DFT results

Compound; Space group; Method; Density [g/cm³]; Energy above competing phases [meV/atom]; Cohesive energy [eV/atom]
RhAg2F6; P42/mnm; DFT (r2SCAN); 5.38; -12; 3.37